Within r²SCAN, O at a (11-22)[1-100] STGB in hcp Ru (interstitial, 4.23 solute atoms per nm²) is found to have a minimum O-Ru distance of 1.93 Å, an O solute Bader net charge of -1.03 e and an additional expansion perpendicular to the boundary plane vs. the clean boundary of 0.21 Å.